According to r2SCAN-D4//ωB97X-D3(BJ), the gas-phase reaction Hf(CH3O)(MeCp)2(CH3) + cyclo[NHSiH2NHSiH2] → Hf(NHSiH2NHSiH2CH3)(CH3O)(MeCp)2 (second reactant: a molecular model of a silazane ring of two Si; surface modeled: silicon nitride) (remark: not checked against measurements; a structure keeps a stray imaginary mode) has a ΔrH(298 K) of -142.5 kJ mol⁻¹.

According to PBE0-D3(BJ)//ωB97X-D3(BJ), the formation of CuH(NH2)Cl from CuCl and NH3 by gas-phase oxidative addition (remark: the same calculation in ωB97M-V missed its lab check on transition metals' reaction enthalpies; a species has a lower, rearranged form; a species is a high-lying triplet, not what would really form) has a ΔrH(298 K) of 183.1 kJ mol⁻¹.

According to optB88-vdW//PBE0-D3(BJ), the gas-phase reaction SiF3N(CH3)2 → CH3NCH2 + SiHF3 (remark: not checked against measurements) has a ΔrH(298 K) of 153.3 kJ mol⁻¹.

According to optB88-vdW//PBE0-D3(BJ), the gas-phase reaction vtms → SiH(CH3)3 + C2H2 (vtms: vinyltrimethylsilane, SiC5H12) (remark: not checked against measurements) has a ΔrH(298 K) of 178.8 kJ mol⁻¹.

According to r2SCAN-D4//PBE0-D3(BJ), the gas-phase reaction ZnCl(NHiPr) → ZnHCl + HN=CMe2 (remark: not checked against measurements) has a ΔH_rxn at 298 K of 83.1 kJ mol⁻¹.

According to CCSD(T)//ωB97X-D3(BJ), the gas-phase silylation WCl5 + SiH4 → W(SiH3)Cl4 + HCl (remark: not checked against measurements; strong spin-orbit coupling is left out) has a ΔrH(298 K) of 68.7 kJ mol⁻¹.

According to ωB97M(2)//PBE0-D3(BJ), the gas-phase reaction CrCp2 + HF → CrCpF + CpH (remark: not checked against measurements; far from the other functionals; a ground state's spin is unsure) has a ΔH_rxn at 298 K of 110.9 kJ mol⁻¹.

At the ωB97M-V//PBE0-D3(BJ) level, the gas-phase reaction ZnEt2 + NH3 → ZnEt(NH2) + C2H6 (remark: not checked against measurements) shows a ΔH_rxn at 298 K of -48.4 kJ mol⁻¹, a reaction Gibbs energy, ΔrG, at T = 298 K and p = 1 bar of -51 kJ mol⁻¹, a reaction Gibbs energy, ΔrG, at T = 500 K and p = 1 bar of -53 kJ mol⁻¹ and a reaction Gibbs energy, ΔrG, at T = 700 K and p = 1 bar of -55 kJ mol⁻¹.

At the CCSD(T)//ωB97X-D3(BJ) level, the gas-phase ligand exchange MoO2Br2 + AlH(CH3)2 → MoH(O)2Br + Al(CH3)2Br (remark: not checked against measurements) shows a ΔrH(298 K) of -35.4 kJ mol⁻¹.

At the CCSD(T)//PBE0-D3(BJ) level, the gas-phase reaction SiH2Cl2 + NH3 → SiH2Cl(NH2) + HCl shows a ΔH_rxn at 298 K of 25.7 kJ mol⁻¹.

According to PBE0-D3(BJ)//ωB97X-D3(BJ), the addition reaction MoOCl3 + SiH4 → MoH(SiH3O)Cl3 in the gas phase (remark: not checked against measurements) has a ΔrH(298 K) of -33.1 kJ mol⁻¹.

According to ωB97M-V//ωB97X-D3(BJ), the gas-phase ligand exchange Rh(hfac)(CO)2 + AlH3 → RhH(CO)2 + AlH2(hfac) (hfac: hexafluoroacetylacetonate) (remark: not checked against measurements) has a ΔrH(298 K) of -84.8 kJ mol⁻¹, a ΔrG(100 °C, 1 bar) of -101.3 kJ mol⁻¹, a ΔrG(200 °C, 1 bar) of -106.2 kJ mol⁻¹, a ΔrG(300 °C, 1 bar) of -111.2 kJ mol⁻¹ and a ΔrG(400 °C, 1 bar) of -116.2 kJ mol⁻¹.

According to r2SCAN-D4//ωB97X-D3(BJ), the gas-phase formation of Sn(CH3)Cl and Al(CH3)2Cl from SnCl2 and Al(CH3)3 via ligand exchange (remark: not checked against measurements) has a ΔrH(298 K) of -13.2 kJ mol⁻¹.

At the PBE0-D3(BJ)//ωB97X-D3(BJ) level, the gas-phase ligand exchange PtCl2(CO)2 + AlI3 → PtClI(CO)2 + AlClI2 (remark: not checked against measurements) shows a ΔrH(298 K) of -45.2 kJ mol⁻¹.

At the ωB97M-V//ωB97X-D3(BJ) level, the gas-phase protolysis BCl3 + NH3 → BCl2NH2 + HCl shows a ΔrH(298 K) of -55.1 kJ mol⁻¹, a ΔrG(100 °C, 1 bar) of -54.7 kJ mol⁻¹, a ΔrG(200 °C, 1 bar) of -54.7 kJ mol⁻¹, a ΔrG(300 °C, 1 bar) of -54.8 kJ mol⁻¹ and a ΔrG(400 °C, 1 bar) of -55.1 kJ mol⁻¹.

At the PBE0-D3(BJ)//ωB97X-D3(BJ) level, the gas-phase protolysis Rh(C2H4)2(acac) + HCl → Rh(C2H4)2Cl + Hacac (Hacac: acetylacetone (enol), acac: acetylacetonate) (remark: the same calculation in ωB97M-V missed its lab check on transition metals' reaction enthalpies) shows a ΔrH(298 K) of 44.0 kJ mol⁻¹.